Q: What does DFT-HSE06 give for orthorhombic Sn₃Si₆C in Imm2, orthorhombic (remark: doubtful: it includes the strain energy of another functional's geometry)?
A: The formation energy from the elements is 0.4 eV/atom.

Q: What does TASK give for tetragonal Pd₅SnGa in P4/mmm, tetragonal?
A: The theoretical electronic band gap is 0.0 eV.